Calculated properties

Formula & Symmetry & System & Method & Density of states within about 0.4 eV of the Fermi energy [states/eV per atom] \\
\hline
La2Pd3AuP4 & C222 & Te substituting for P (site 2 of 3), 1 in 12 & r2SCAN+SOC & 0.360 \\